DFT results

Compound & Symmetry & Method & Result & lab value \\
\hline
B3 magnesia & - & r2SCAN, of the electrons alone, at long wavelengths & linear birefringence 0.000; index of refraction (n) 1.687 & MgO (periclase, Fm-3m): refractive index 1.74 (visible light) \\
YMn4Ga4Al4 & I4/mmm & r2SCAN & largest local moment 2.93 μB; μ$_{0M}$ 0.63 T; unsigned degree of spin polarisation at E$_F$ 27 %; ferromagnetic stabilization energy relative to the lowest competing magnetic order 10 meV per magnetic atom & - \\